First-principles data

formula, system, functional, remark, result
Ir substituting for one Ru atom 3.9 Å beneath the stepped Ru(101̄5) surface, -, BEEF-vdW on rescaled rev-vdW-DF2 geometries, the same calculation in rev-vdW-DF2 missed its lab check on pure metals, "substitution energy E_sub (Ir on the Ru site, elemental solid reference states) -0.19 eV"
Sb on Ru's site in amorphous Ru37Ta37N26, mean over sites, r2SCAN, not checked against measurements; a learned potential made the glass; only 2 sites gave a value, substitutional defect formation energy (bulk Sb and bulk Ru reservoirs) 0.60 eV
P-for-Cu substitution in amorphous Cu₅₀Ta₅₀, "sample mean, one value per site", PBEsol on r2SCAN geometries, not checked against measurements; a learned potential made the glass; only 2 sites gave a value, substitutional defect formation energy (bulk P and bulk Cu reservoirs) -1.58 eV
Al/Co-terminated CoAl(110) with one Co atom 0.2 Å below the surface replaced by Nb, -, BEEF-vdW on rescaled rev-vdW-DF2 geometries, the same calculation in rev-vdW-DF2 missed its lab check on pure metals, "E_sub (Nb from Nb(s), Co to FM Co(s)) 1.34 eV; segregation energy E_seg with respect to the same type of site at a depth of 4.1 Å (negative if this site is favoured) -1.35 eV"
Si on Ru's site in amorphous Ru80P20, mean over sites, RPBE on r2SCAN geometries, not checked against measurements; a learned potential made the glass, substitutional defect formation energy (bulk Si and bulk Ru reservoirs) -1.07 eV
Mg in place of one Si atom in the top plane of the Si/Ti-terminated C54-TiSi2(131) surface, "axes a < b < c, Mg relaxes off the site", RPBE on rescaled rev-vdW-DF2 geometries, the same calculation in rev-vdW-DF2 missed its lab check on pure metals, "substitution energy E_sub (Mg on the Si site, elemental solid reference states) 0.72 eV; segregation energy E_seg with respect to the same type of site at a depth of 4.6 Å (negative if this site is favoured) -0.82 eV"
Mg substituting for one Si atom at a depth of 3.4 Å in Si/Ti-terminated TiSi(210), axes b < c < a, RPBE on rescaled rev-vdW-DF2 geometries, the same calculation in rev-vdW-DF2 missed its lab check on pure metals, "substitution energy E_sub (Mg on the Si site, elemental solid reference states) 2.78 eV; segregation energy E_seg with respect to the same type of site at a depth of 5.0 Å (negative if this site is favoured) 0.17 eV"
Nb in place of one Pd atom 2.3 Å below the Pd(111) surface, -, RPBE on rescaled rev-vdW-DF2 geometries, the same calculation in rev-vdW-DF2 missed its lab check on pure metals, "substitution energy E_sub (Nb on the Pd site, elemental solid reference states) -3.01 eV; segregation energy E_seg with respect to the same type of site at a depth of 4.5 Å (negative if this site is favoured) -0.26 eV"
Au-for-Ta substitution in amorphous TaB₂, "sample mean, one value per site", RPBE on r2SCAN geometries, not checked against measurements; a learned potential made the glass, substitutional defect formation energy (bulk Au and bulk Ta reservoirs) 3.24 eV
Y-for-Ta substitution in amorphous Ru₃₇Ta₃₇N₂₆, "sample mean, one value per site", r2SCAN, not checked against measurements; a learned potential made the glass; only 2 sites gave a value, substitutional defect formation energy (bulk Y and bulk Ta reservoirs) -0.07 eV
Si-for-Zr substitution in amorphous ZrB₂, "sample mean, one value per site", r2SCAN, not checked against measurements; a learned potential made the glass, substitutional defect formation energy (bulk Si and bulk Zr reservoirs) 3.02 eV
Si-for-Ta substitution in amorphous Ni₅₀Ta₅₀, "sample mean, one value per site", PBEsol on r2SCAN geometries, not checked against measurements; a learned potential made the glass; only 2 sites gave a value, substitutional defect formation energy (bulk Si and bulk Ta reservoirs) -1.19 eV
substitutional Nb at the Mo site 1.2 Å below the Si-terminated (101̄1) surface of hexagonal MoSi₂, -, r2SCAN+rVV10 on rescaled rev-vdW-DF2 geometries, the same calculation in rev-vdW-DF2 missed its lab check on pure metals, "substitution energy E_sub (Nb on the Mo site, elemental solid reference states) -0.15 eV; segregation energy E_seg with respect to the same type of site at a depth of 4.6 Å (negative if this site is favoured) 0.01 eV"
H in place of one W atom 4.6 Å below the W(100) surface, "H sits at the side of the vacancy, whose formation is included", BEEF-vdW on rescaled rev-vdW-DF2 geometries, the same calculation in rev-vdW-DF2 missed its lab check on pure metals, "defect formation energy of substitutional H at W site, referenced to gaseous ½ H₂ and elemental solid W 3.65 eV"
Ge-for-W substitution in amorphous W₃₆Si₁₄N₅₀, "sample mean, one value per site", PBEsol on r2SCAN geometries, not checked against measurements; a learned potential made the glass; the glass settled further at some sites, substitutional defect formation energy (bulk Ge and bulk W reservoirs) 0.93 eV
one niobium atom incorporated in MnP-type RhSi at the rhodium lattice site 0.5 Å below the (011) surface terminated by silicon, "shortest axis b, longest axis c", RPBE on rescaled rev-vdW-DF2 geometries, the same calculation in rev-vdW-DF2 missed its lab check on pure metals, "substitution energy E_sub (Nb on the Rh site, elemental solid reference states) 1.85 eV; segregation energy E_seg with respect to the same type of site at a depth of 3.3 Å (negative if this site is favoured) 0.21 eV"